## near-interface Ga_Si in an a-SiO2/a-InGaZnO4 stack, at a depth of 1.0 Å in amorphous SiO2 from interface 2, 4-fold coordinated by O
TASK results
remark: one site in one model; a metastable level in HSE06; involves a charge at which the stack's own anions bond to each other; the same calculation in HSE06 missed its lab check
transition level above valence band of amorphous InGaZnO4 (+1/0): 0.35 eV